Computed values

SiH2Cl2/GaN(10-10) adsorption system with a bare substrate, coverage 1.01 per nm², reacted: split into SiH2Cl (on Ga and N) and Cl (on Ga), 1 Si-Cl bond opened / rev-vdW-DF2//r²SCAN+rVV10 (remark: not checked against measurements; other products may be lower) / reactive adsorption energy from the gas (negative if exothermic) -2.95 eV
the reaction C2* → 2 C* on Si-terminated TaSi2(10-12) / harmonic transition-state theory on RPBE//rev-vdW-DF2 (remark: the saddle has no imaginary mode on a rigid slab) / log10 of the forward rate constant in s⁻¹ (200 °C) -0.8 / log10 of the forward rate constant in s⁻¹ (300 °C) 1.7 / log10 of the forward rate constant in s⁻¹ (400 °C) 3.4
isolated neutral Rh–Lu atom pair, most stable electronic state found, E = 0 for the dissociated atoms / scalar-relativistic CCSD(T) (remark: not checked against measurements; less sure, as one determinant describes the pair poorly) / interaction energy (0.9 Å apart) 354.7 eV / interaction energy (1 Å apart) 209.3 eV / interaction energy (1.1 Å apart) 124.8 eV / interaction energy (1.2 Å apart) 74.37 eV / interaction energy (1.3 Å apart) 43.49 eV / interaction energy (1.4 Å apart) 24.30 eV
gaseous Ir(Me-amd)(C2H4)2, name: (N,N'-dimethylacetamidinato)bis(ethylene)iridium / ωB97M-V//ωB97X-D3(BJ) / Ir 5d share of the orbital emptied by vertical ionization 78 % / Ir 6s share of the orbital emptied by vertical ionization 9 % / N 2p share of the orbital emptied by vertical ionization 5 % / root-mean-square radius of the orbital emptied by vertical ionization 1.4 Å